Simulation summary

ordered zincblende Si0.5Ge0.5, interstitial Co diffusion, charge state 0, unpaired electrons: 1
functional: HSE06
remark: The lowest form's or the saddle's largest moves, in the smaller cell and then in HSE06, add up to over 0.8 Å, so HSE06's value is less sure; In HSE06 the form with 3 unpaired electrons is 0.11 eV lower, and its own barrier is 0.89 eV
migration barrier in all three dimensions: 0.29 eV

monoclinic ReO2F3(001) surface [P21/c, No. 14], terminated by O over O and F
functional: r2SCAN+rVV10
surface formation energy: 0.2 J m⁻²